DFT results

organosilicate glass (SiCOH) with CH3/Si = 2/3 (Si27C18O45H54 model), one CO molecule by transition-state theory on r2SCAN on r2SCAN+rVV10 geometries (remark: not checked against measurements; the glass is a bond-switching model; uncertain by an order of magnitude or more; a real film may be far more permeable; in some cells a lower path may be missing, or the top is approximate, as no saddle converged, or one of the path's saddles is unconfirmed, so the barrier may be too low) → common logarithm of the infinite-dilution permeability in mol m⁻¹ s⁻¹ Pa⁻¹ at T = 25 °C (median of 5 supercells) -21.2, common logarithm of the infinite-dilution permeability in mol m⁻¹ s⁻¹ Pa⁻¹ at T = 200 °C (median of 5 supercells) -18.8, common logarithm of the infinite-dilution permeability in mol m⁻¹ s⁻¹ Pa⁻¹ at T = 400 °C (median of 5 supercells) -17.5
densified amorphous SiO2, one CH4 molecule by transition-state theory on r2SCAN on r2SCAN+rVV10 geometries (remark: not checked against measurements; the glass is a bond-switching model; uncertain by an order of magnitude or more; a real film may be far more permeable) → common logarithm of the infinite-dilution permeability in mol m⁻¹ s⁻¹ Pa⁻¹ at T = 25 °C (median of 5 supercells) -68.2, common logarithm of the infinite-dilution permeability in mol m⁻¹ s⁻¹ Pa⁻¹ at T = 200 °C (median of 5 supercells) -48.8, common logarithm of the infinite-dilution permeability in mol m⁻¹ s⁻¹ Pa⁻¹ at T = 400 °C (median of 5 supercells) -39.0, common logarithm of the infinite-dilution permeability in mol m⁻¹ s⁻¹ Pa⁻¹ at T = 900 °C (median of 5 supercells) -28.9
amorphous phase of Ta2O5, one H2O molecule, diffusion bottleneck of a single cell, in an Ta6O6 ring, centered 2.34 Å from the closest atom of the guest-free glass, closest contact d(H–O) = 1.69 Å by transition-state theory on r2SCAN+rVV10 (remark: not checked against measurements; a learned potential made the glass; for the intact gas, which may also react with the glass; uncertain by an order of magnitude or more; a real film may be far more permeable) → decimal logarithm of the permeability P (mol m⁻¹ s⁻¹ Pa⁻¹) of that simulation cell in the dilute-gas limit at 200 °C -15.3, decimal logarithm of the permeability P (mol m⁻¹ s⁻¹ Pa⁻¹) of that simulation cell in the dilute-gas limit at 400 °C -15.4
amorphous HfAl2O5, one He atom, at one cell's bottleneck, in a ring of 4 Al, 2 Hf and 6 O atoms, centred 1.55 Å from the nearest atom of the undisturbed glass, closest contact He to O 2.06 Å by transition-state theory on r2SCAN+rVV10 (remark: not checked against measurements; a learned potential made the glass; uncertain by an order of magnitude or more; a real film may be far more permeable) → decimal logarithm of the permeability P (mol m⁻¹ s⁻¹ Pa⁻¹) of that simulation cell in the dilute-gas limit at 25 °C -33.4, decimal logarithm of the permeability P (mol m⁻¹ s⁻¹ Pa⁻¹) of that simulation cell in the dilute-gas limit at 200 °C -26.0, decimal logarithm of the permeability P (mol m⁻¹ s⁻¹ Pa⁻¹) of that simulation cell in the dilute-gas limit at 400 °C -22.2
H-containing amorphous SiOCN (11 at.% H, simulated as Si40O40N18C10H14), one Cl2 molecule by transition-state theory on r2SCAN+rVV10 (remark: not checked against measurements; the glass is a bond-switching model; may hold only below about 10^4 Pa; for the intact gas, which may also react with the glass; may be too low, as a cell with no path isn't counted; uncertain by an order of magnitude or more; a real film may be far more permeable) → common logarithm of the infinite-dilution permeability in mol m⁻¹ s⁻¹ Pa⁻¹ at T = 25 °C (median of 2 supercells) -23.9
amorphous Si4O5N2, one H2 molecule, at one cell's bottleneck, in a ring of 7 Si, 3 N and 4 O atoms, centred 2.16 Å from the nearest atom of the undisturbed glass, closest contact H to O 2.17 Å by transition-state theory on r2SCAN+rVV10 (remark: not checked against measurements; a learned potential made the glass; the top is approximate, as no saddle converged; uncertain by an order of magnitude or more; a real film may be far more permeable) → decimal logarithm of the permeability P (mol m⁻¹ s⁻¹ Pa⁻¹) of that simulation cell in the dilute-gas limit at 25 °C -26.3, decimal logarithm of the permeability P (mol m⁻¹ s⁻¹ Pa⁻¹) of that simulation cell in the dilute-gas limit at 200 °C -21.5, decimal logarithm of the permeability P (mol m⁻¹ s⁻¹ Pa⁻¹) of that simulation cell in the dilute-gas limit at 400 °C -19.1, decimal logarithm of the permeability P (mol m⁻¹ s⁻¹ Pa⁻¹) of that simulation cell in the dilute-gas limit at 900 °C -16.5
hydrogenated amorphous carbon (a-C:H) with 36% H (modelled as C96H54), one He atom, at one cell's bottleneck, centred 1.75 Å from the nearest atom of the undisturbed glass, closest contact He to H 1.84 Å by transition-state theory on r2SCAN+rVV10 (remark: not checked against measurements; the glass is a bond-switching model; uncertain by an order of magnitude or more; a real film may be far more permeable) → decimal logarithm of the permeability P (mol m⁻¹ s⁻¹ Pa⁻¹) of that simulation cell in the dilute-gas limit at 25 °C -17.0, decimal logarithm of the permeability P (mol m⁻¹ s⁻¹ Pa⁻¹) of that simulation cell in the dilute-gas limit at 200 °C -15.4, decimal logarithm of the permeability P (mol m⁻¹ s⁻¹ Pa⁻¹) of that simulation cell in the dilute-gas limit at 400 °C -14.5
P-doped amorphous SiO2 (PSG) with eight Si atoms for every P atom (simulation cell Si32P4O74), one NH3 molecule, one cell's bottleneck, ring atoms: 8 Si + 1 P + 9 O, center to nearest atom of undisturbed glass: 1.62 Å, shortest contact: N–Si 1.88 Å by transition-state theory on r2SCAN+rVV10 (remark: not checked against measurements; the glass is a bond-switching model; a lower path may be missing; uncertain by an order of magnitude or more; a real film may be far more permeable) → decimal logarithm of the permeability P (mol m⁻¹ s⁻¹ Pa⁻¹) of that simulation cell in the dilute-gas limit at 200 °C -21.2, decimal logarithm of the permeability P (mol m⁻¹ s⁻¹ Pa⁻¹) of that simulation cell in the dilute-gas limit at 400 °C -19.7, decimal logarithm of the permeability P (mol m⁻¹ s⁻¹ Pa⁻¹) of that simulation cell in the dilute-gas limit at 900 °C -18.1
H-free a-SiO_xC_y with 9 at.% C (cell composition Si42C10O64), one NO molecule, one supercell's bottleneck, ring window of 7 Si + 7 O atoms, centered 2.29 Å from the nearest atom of the guest-free host, minimum contact distance d(O–O) = 2.50 Å by transition-state theory on r2SCAN+rVV10 (remark: not checked against measurements; the glass is a bond-switching model; the search can miss sites where the gas takes an electron or reacts; the barrier is only a lower bound for its path; uncertain by an order of magnitude or more; a real film may be far more permeable) → decimal logarithm of the permeability P (mol m⁻¹ s⁻¹ Pa⁻¹) of that simulation cell in the dilute-gas limit at 25 °C -23.5, decimal logarithm of the permeability P (mol m⁻¹ s⁻¹ Pa⁻¹) of that simulation cell in the dilute-gas limit at 200 °C -20.5, decimal logarithm of the permeability P (mol m⁻¹ s⁻¹ Pa⁻¹) of that simulation cell in the dilute-gas limit at 400 °C -18.9, decimal logarithm of the permeability P (mol m⁻¹ s⁻¹ Pa⁻¹) of that simulation cell in the dilute-gas limit at 900 °C -17.2
organosilicate glass (SiCOH) with CH3/Si = 1/3 (Si30C10O55H30 model), one Kr atom by transition-state theory on r2SCAN+rVV10 (remark: not checked against measurements; the glass is a bond-switching model; uncertain by an order of magnitude or more; a real film may be far more permeable) → common logarithm of the infinite-dilution permeability in mol m⁻¹ s⁻¹ Pa⁻¹ at T = 25 °C (median of 5 supercells) -24.8, common logarithm of the infinite-dilution permeability in mol m⁻¹ s⁻¹ Pa⁻¹ at T = 200 °C (median of 5 supercells) -20.7, common logarithm of the infinite-dilution permeability in mol m⁻¹ s⁻¹ Pa⁻¹ at T = 400 °C (median of 5 supercells) -18.7
a-SiN:H ([H] = 20 at.%, cell composition Si44N62H26), one Ar atom by transition-state theory on r2SCAN on r2SCAN+rVV10 geometries (remark: not checked against measurements; the glass is a bond-switching model; uncertain by an order of magnitude or more; a real film may be far more permeable) → common logarithm of the infinite-dilution permeability in mol m⁻¹ s⁻¹ Pa⁻¹ at T = 25 °C (median of 5 supercells) -73.6, common logarithm of the infinite-dilution permeability in mol m⁻¹ s⁻¹ Pa⁻¹ at T = 200 °C (median of 5 supercells) -51.7, common logarithm of the infinite-dilution permeability in mol m⁻¹ s⁻¹ Pa⁻¹ at T = 400 °C (median of 5 supercells) -40.6
amorphous organosilicate dielectric (SiCOH) with a CH2 bridge fraction of 0.25 (model composition Si32C16O48H32), one NO molecule, bottleneck of a single cell, ring of 8 Si + 2 C + 6 O, center 1.35 Å from nearest unperturbed host atom, min. contact O–H 2.33 Å by transition-state theory on r2SCAN+rVV10 (remark: not checked against measurements; the glass is a bond-switching model; the search can miss sites where the gas takes an electron or reacts; uncertain by an order of magnitude or more; a real film may be far more permeable) → decimal logarithm of the permeability P (mol m⁻¹ s⁻¹ Pa⁻¹) of that simulation cell in the dilute-gas limit at 25 °C -21.2, decimal logarithm of the permeability P (mol m⁻¹ s⁻¹ Pa⁻¹) of that simulation cell in the dilute-gas limit at 200 °C -18.9, decimal logarithm of the permeability P (mol m⁻¹ s⁻¹ Pa⁻¹) of that simulation cell in the dilute-gas limit at 400 °C -17.7
organosilicate glass (SiCOH) with one methyl group to each Si (modelled as Si22C22O33H66), one triplet O2 molecule by transition-state theory on PBE0-D3(BJ) on r2SCAN+rVV10 geometries (remark: not checked against measurements; the glass is a bond-switching model; the search can miss sites where the gas takes an electron or reacts; uncertain by an order of magnitude or more; a real film may be far more permeable; in some cells a lower path may be missing, or what the saddle joins is unconfirmed, or the barrier is only a lower bound for its path, or the top is approximate, as no saddle converged, or the gas only turns or shifts at the saddle, or one of the path's saddles is unconfirmed, so the barrier may be too low) → common logarithm of the infinite-dilution permeability in mol m⁻¹ s⁻¹ Pa⁻¹ at T = 25 °C (median of 5 supercells) -17.7, common logarithm of the infinite-dilution permeability in mol m⁻¹ s⁻¹ Pa⁻¹ at T = 200 °C (median of 5 supercells) -16.4, common logarithm of the infinite-dilution permeability in mol m⁻¹ s⁻¹ Pa⁻¹ at T = 400 °C (median of 5 supercells) -15.7
H-containing amorphous SiBCN (8 at.% H, simulated as Si28B24N54C8H10), one NH3 molecule, bottleneck of a single cell, ring of 4 Si + 5 B + 9 N, center 1.65 Å from nearest unperturbed host atom, min. contact N–H 1.84 Å by transition-state theory on r2SCAN+rVV10 (remark: not checked against measurements; the glass is a bond-switching model; may hold only below about 10^-8 Pa; for the intact gas, which may also react with the glass; a lower path may be missing; uncertain by an order of magnitude or more; a real film may be far more permeable) → decimal logarithm of the permeability P (mol m⁻¹ s⁻¹ Pa⁻¹) of that simulation cell in the dilute-gas limit at 25 °C -19.1
amorphous phase of Si2N2O, one N2 molecule by transition-state theory on rev-vdW-DF2 on r2SCAN+rVV10 geometries (remark: not checked against measurements; a learned potential made the glass; for the intact gas, which may also react with the glass; uncertain by an order of magnitude or more; a real film may be far more permeable) → common logarithm of the infinite-dilution permeability in mol m⁻¹ s⁻¹ Pa⁻¹ at T = 25 °C (median of 5 supercells) -88.3, common logarithm of the infinite-dilution permeability in mol m⁻¹ s⁻¹ Pa⁻¹ at T = 200 °C (median of 5 supercells) -61.4, common logarithm of the infinite-dilution permeability in mol m⁻¹ s⁻¹ Pa⁻¹ at T = 400 °C (median of 5 supercells) -47.7, common logarithm of the infinite-dilution permeability in mol m⁻¹ s⁻¹ Pa⁻¹ at T = 900 °C (median of 5 supercells) -33.7
amorphous Si28B6P4O75 (BPSG, 3 B : 2 P : 14 Si), one CO molecule, bottleneck of one cell, ring = 7 Si + 2 B + 9 O, d(bottleneck center–nearest atom) = 2.34 Å in the unperturbed host, guest–host d_min = 2.61 Å for C···O by transition-state theory on r2SCAN+rVV10 (remark: not checked against measurements; the glass is a bond-switching model; uncertain by an order of magnitude or more; a real film may be far more permeable) → decimal logarithm of the permeability P (mol m⁻¹ s⁻¹ Pa⁻¹) of that simulation cell in the dilute-gas limit at 25 °C -23.0, decimal logarithm of the permeability P (mol m⁻¹ s⁻¹ Pa⁻¹) of that simulation cell in the dilute-gas limit at 200 °C -20.0, decimal logarithm of the permeability P (mol m⁻¹ s⁻¹ Pa⁻¹) of that simulation cell in the dilute-gas limit at 400 °C -18.5, decimal logarithm of the permeability P (mol m⁻¹ s⁻¹ Pa⁻¹) of that simulation cell in the dilute-gas limit at 900 °C -16.8